Computed values

1. Nb₂CSi (Pmmn): DFT (r2SCAN) volume 14.2 Å3/atom